DFT results

According to HSE06 on r²SCAN+rVV10 geometries, the 180° wall between polar domains on the (10-10) plane of wurtzite Al₀.₆₆₇Y₀.₃₃₃N (the zigzag inversion boundary IDB*, one random arrangement of 216 sites) (remark: not checked against measurements) has a domain wall formation energy per unit area of 119 mJ/m² and a mean DW migration barrier, planar wall, per step of 350 mJ/m².